Computed values

According to r2SCAN, a nearest-neighbor N$_{O}$–As$_{Si}$ pair in α-quartz silicon dioxide (No. 154) (defect charge of 0) has a Bader charge of O (one atom 3.3 Å from the defect's centre) of -1.62 e, a Bader charge of O (one atom 3.4 Å from the defect's centre) of -1.62 e, a Bader charge of Si (one atom 3.5 Å from the defect's centre) of 3.23 e, a Bader charge of Si (one atom 3.6 Å from the defect's centre) of 3.23 e, a Bader charge of O (one atom 3.7 Å from the defect's centre) of -1.61 e and a Bader charge of Si (one atom 3.8 Å from the defect's centre) of 3.23 e.